Computed values

r²SCAN gives Pt2AsTe in P-6m2 a density of states within about 0.2 eV of the Fermi energy of 0.617 states/eV per atom, an average Fermi velocity of 5.556 10⁵ m/s, an unscreened plasma energy averaged over polarisation directions of 6.366 eV, an in-plane Drude plasma frequency of 5.994 eV, a ħω_p,c of 7.051 eV and a ρ0λ averaged over transport directions of 9.202 10⁻¹⁶ Ω m².
rVV10 gives HfNbSe3Te in P3m1 a density of states within about 0.2 eV of the Fermi energy of 0.549 states/eV per atom.